{"formula": "Co2AgCu", "sg": "R3m", "case": "(11-20) surface, 7.8 Å film", "xc": "HSE06", "remark": "doubtful: the run may have ended in a false, metastable or unconverged electronic or spin state", "DOS within ~0.2 eV of EF [states/eV per atom]": 0.231, "spin polarization near the Fermi level [%]": 15.89, "maximum site-projected spin moment [μB]": 2.251}
{"formula": "magnesium copper zinc phosphide Mg3Cu2Zn2P4", "sg": "#164", "case": "C_P defect (3-fold site), substitution level 1/12", "xc": "r2SCAN", "cell parameter a [angstrom]": 3.877, "lattice parameter c [angstrom]": 13.25, "average distance from the dopant site to its 3 nearest neighbors [angstrom]": 2.081, "change in average atomic volume [%]": -3.614}